First-principles data

According to r²SCAN, PbMgF$_{4}$ (Pmn2$_{1}$) has a theoretical bandgap of 4.97 eV.
At the SevenNet-l3i5 (machine-learned potential) level, Na$_{2}$Mg$_{2}$CSe (Pmm2) shows a cell volume per atom of 22.2 Å^3/atom.
According to revTPSS, HfMoCSi (R3m) has a near-Fermi-level density of states (DOS, window half-width ≈ 0.2 eV) of 0.438 states/eV per atom and an average electron speed at the Fermi level of 3.683 10⁵ m/s.
According to PET-OMat-S (machine-learned potential), NiCu3 (Fm-3m) has a heat of formation of 0.04 eV per atom.
According to PBE, tetragonal BaO$_{2}$ (I4/mmm) (under +5.4% shear between [001] and [100]) has a total (electronic + ionic) dielectric constant of 18.7. As measured, unstrained BaO2 (C11, I4/mmm) has a static permittivity of 10.7 (at 2 MHz).
According to AM05, a sheet of GaSe (remark: without LO-TO splitting) has an ω$_{max}$(Γ) of 305 cm⁻¹.
At the PBEsol level, ScNbO$_{4}$ (P2$_{1}$) (using the YNbO$_{4}$ cell parameters) shows a ⟨d$_{NN}$⟩ of 2.011 Å and a ⟨d⟩ from the Sc site to its 7 NNs of 2.229 Å.
According to HSE06, Hf$_{2}$ZrTiO$_{8}$ (P$\bar{4}$m2) (at 6 GPa) has a theoretical E$_{g}$^dir of 3.802 eV.
According to PBEsol, KTiSSe (Pmm2) has a theoretical bandgap of 0.00 eV.
At the HSE06@PBE level, a sheet of ZrSnS4 (+0.5% biaxial strain in its plane) shows a theoretical E$_{g}$^dir of 1.746 eV.
At the HSE06@PBE level, Li7NbO6 (R3) shows a theoretical E$_{g}$^dir of 6.112 eV.
According to PBEsol, HfRu$_{2}$NiSi$_{4}$ (Pm) (uniaxial strain ∥ [001]: +1%, transverse dimensions constant) has a near-Fermi-level density of states (DOS, window half-width ≈ 0.2 eV) of 0.335 states/eV per atom, an E(ε) − E(0) of 1.290 meV per atom and an applied uniaxial stress (σ > 0 for tension) of 3.099 GPa.